First-principles data

According to r²SCAN+rVV10, a (11-3)-oriented surface of Tb6IrBr10 [P-1, No. 2] (outermost layer 4 Br (out of Tb4IrBr10), subsurface Tb, Tb4IrBr6 (out of Tb4IrBr10) and Tb) has a work function of 3.89 eV.
According to r2SCAN meta-GGA, a (10-11)-oriented surface of Y10Ga3Sb3 [P-62m, No. 189] (outermost layer YSb, subsurface YGa) has a work function of 3.39 eV.
At the r2SCAN meta-GGA level, a (111)-oriented surface of VW2Al [Ama2, No. 40] (outermost layer 2 Al, subsurface 2 W) shows a work function of 4.39 eV.
At the r2SCAN meta-GGA level, a (101)-oriented surface of Cr3PtN [P-4m2, No. 115] (outermost layer half a plane of Cr, subsurface CrPtN) shows a work function of 3.64 eV.
According to r²SCAN+rVV10, a (101)-oriented surface of Ca10Bi4O3 [I4/mmm, No. 139] (outermost layer CaO, subsurface Ca, CaO and Ca) has a work function of 2.97 eV.
According to r2SCAN meta-GGA, a (110)-oriented surface of Mn8N [I4/mmm, No. 139] (outermost layer Mn4N, subsurface Mn) has a work function of 3.98 eV.
According to r2SCAN meta-GGA, a (110)-oriented surface of Rb3Au7 [Cmmm, No. 65] (outermost layer RbAu, subsurface Rb) has a work function of 2.66 eV.
At the r2SCAN meta-GGA level, the (1-13) surface of Ta3S5 [P1] (ending in 3 S (out of 5 S) over TaS5) shows a work function of 4.69 eV.